DFT results

vdW-DF-C09 predicts that 1T-HfS2 (space group P-3m1) (-1% uniaxial strain along [0001]) has a cell volume per atom of 21.2 Å^3/atom.
MS-PBEl gives MnCo5Ga2 (space group I4/mmm) a DOS within ~0.2 eV of E_F of 0.446 states/eV per atom, a degree of spin polarisation around E_F of -1.84 % and a max. atomic spin moment m_s of 3.184 Bohr magnetons.
PET-OMAD-S (machine-learned potential) gives In3Sn4 (space group C2/m) a bulk modulus of 42 GPa.
r²SCAN predicts that BiInF6 (space group R-3, #148) has a ΔH_f of -2.66 eV/atom.
GGA-PBE gives Sm3VBi5 (space group P63/mcm, #193) a cell volume per atom of 28.5 Å^3/atom.
GGA-PBEsol predicts that Ba2Ag2Zn4GaPb (space group C2, #5) (uniaxially strained by -2.4% along [010], zero transverse strain) has a DOS within ~0.2 eV of E_F of 0.452 states/eV per atom, a strain energy per atom of 3.256 meV per atom and a uniaxial stress (tension positive) of -1.910 GPa.
EAM (force field) predicts that Co5Pd (space group P4/mmm, #123) ((110) biaxial strain, ε = -1.5%) has a cell volume per atom of 11.8 Å^3/atom.
r²SCAN gives BaSi7P10 (space group P1, #1) a conduction-band effective mass of 0.35 m_e.
r²SCAN gives Nb6C5N (space group P-31m, #162) a theoretical band gap of 0.00 eV.
GGA-PBEsol predicts that ZrIrAs (space group P-43m, #215) has a polycrystalline longitudinal sound velocity of 4.380 km s⁻¹, a S-wave velocity of the polycrystalline material of 1.925 km s⁻¹ and a θ_D^el of 239.7 K.
HSE predicts that BaAgCl6 (space group R-3m, #166) has a theoretical band gap of 0.00 eV.
HSE gives InAl5N5Sb (space group P3m1, #156) a theoretical band gap of 0.00 eV.
WC gives TiPtNi2Si4 (space group Pm, #6) (uniaxially strained by -2% along [001]) a cell volume per atom of 13.6 Å^3/atom.
rev-vdW-DF2 gives HfPtSe3Te (space group Cm, #8) (external pressure of 1.5 GPa) a DOS within ~0.2 eV of E_F of 0.273 states/eV per atom.
HSE gives Hg3PI3 (space group Pm) (on the lattice of Hg3AsI3) a theoretical band gap of 1.32 eV.
HSE predicts that Sc5PdIn4 (space group P4/mmm, #123) (remark: doubtful: the average over energy may be far from the value at the Fermi level itself, and can even change the other way) has a DOS within ~0.2 eV of E_F of 0.472 states/eV per atom.